DFT results

r²SCAN+rVV10//rev-vdW-DF2 predicts that chd adsorbed on Ru(0001) precovered with 1.9 (MeCp) per nm² (1.59 nm² cell, chd: 1,3-cyclohexadiene) (remark: the same calculation in rev-vdW-DF2 missed its lab check on clean surfaces) has an adsorption energy (negative if bound) of -2.41 eV.